MnFe15 (Pm-3m, #221) | r2SCAN | average Bader charge of Mn: 0.30 e | average Bader charge of Fe: -0.02 e
NpPtGa5 (P4/mmm) | r2SCAN | density of states at the Fermi energy including spin-orbit interaction: 0.38 per eV per atom